1. triclinic WVBiO7 in P-1: hybrid DFT (HSE06) calculated smallest direct band-gap energy E_g,dir 0.07 eV
2. orthorhombic RuCo2W in Cmcm: DFT (r2SCAN) largest atomic magnetic moment 1.15 μ_B, magnetic polarization J 0.00 T, magnitude of the spin polarization at the Fermi level 0.00 %, energy of the lowest non-ferromagnetic order relative to the ferromagnetic state -39 meV per magnetic atom
3. monoclinic HfTh2Sc15Ca6O32 (10-1) in Pm: DFT (r2SCAN) surface energy 1.30 J/m2
4. cubic Pt9Ni3Mg4 in Pm-3m: DFT (r2SCAN) D_calc 14.48 g/cm^3, formation energy with respect to competing phases 79 meV per atom, cohesive energy (E_coh) 4.98 eV atom⁻¹, DOS at E_F 0.71 per eV per atom